First-principles data

Crystal  Symmetry  Method  Result
Ag₁₄ZnAl  #38  r2SCAN  nearest neighbours (Ag–Al) 2.80 Å; nearest neighbours (Ag–Zn) 2.80 Å; nearest neighbours (Ag–Ag) 2.85 Å
CaCuN  #63  r2SCAN  hole mass (along c) 0.50 m_e; hole mass (along a) 1.4 m_e; hole mass (along b) 6.1 m_e
InOF  #70  r²SCAN shifted to the HSE06 gap  refractive index at long wavelengths 1.80; electronic permittivity 3.25; refractive index at 589 nm 1.84; birefringence at long wavelengths 0.022; birefringence at 589 nm 0.026; Abbe number 29
CrRh₈  #139  r2SCAN  resistivity times mean free path along worst axis 5.59 ×10⁻¹⁶ Ω m²; spin polarisation of current 40 %